First-principles data

Within r2SCAN + transition-state theory, interstitial H in non-crystalline In-Sn oxide of metal ratio In:Sn = 9:1 (structure 6, 153 atoms per cell) (remark: a learned potential made the glass; not checked against measurements) is found to have a proton diffusivity relative to that of the deuteron at 100 °C of 1.8, a proton diffusivity relative to that of the deuteron at 200 °C of 1.5, a proton diffusivity relative to that of the deuteron at 300 °C of 1.4 and a proton diffusivity relative to that of the deuteron at 400 °C of 1.3.
Within r2SCAN + transition-state theory, H at an interstitial site in amorphous In-Ga-Zn oxide (In:Ga:Zn = 10:1:1 at. ratio) (structure 4, 177 atoms per cell) (remark: a learned potential made the glass; not checked against measurements) is found to have a proton diffusivity relative to that of the deuteron at 100 °C of 1.9, a proton diffusivity relative to that of the deuteron at 200 °C of 1.7 and a proton diffusivity relative to that of the deuteron at 300 °C of 1.6.
Within r2SCAN + transition-state theory, interstitial H in non-crystalline In-Ga oxide of metal ratio In:Ga = 1:1 (structure 4, 180 atoms per cell) (remark: a learned potential made the glass; not checked against measurements) is found to have a proton diffusivity relative to that of the deuteron at 100 °C of 3.3 and a proton diffusivity relative to that of the deuteron at 300 °C of 1.9.
Within r2SCAN + transition-state theory, H at an interstitial site in amorphous In-Ga-Zn oxide (In:Ga:Zn = 2:1:2 at. ratio) (structure 2, 161 atoms per cell) (remark: a learned potential made the glass; not checked against measurements) is found to have a proton diffusivity relative to that of the deuteron at 100 °C of 2.4, a proton diffusivity relative to that of the deuteron at 200 °C of 1.9, a proton diffusivity relative to that of the deuteron at 300 °C of 1.7 and a proton diffusivity relative to that of the deuteron at 400 °C of 1.6.
interstitial H in amorphous In-Zn oxide (In:Zn = 1:3) (153-atom sample no. 6) was studied in r2SCAN + transition-state theory (remark: a learned potential made the glass; not checked against measurements), where its proton diffusivity relative to that of the deuteron at 200 °C equals 1.7.
interstitial H in loosely packed, low-density amorphous InGaZnO4 (5.53 g/cm³) (structure 8, 168 atoms per cell) was studied in r2SCAN + transition-state theory (remark: a learned potential made the glass; not checked against measurements), where its proton diffusivity relative to that of the deuteron at 100 °C equals 3.0.